Calculated properties

Formula, Symmetry, Functional, Bulk elastic modulus [GPa]
SnAu₂Ba₂, Immm, PBEsol, 48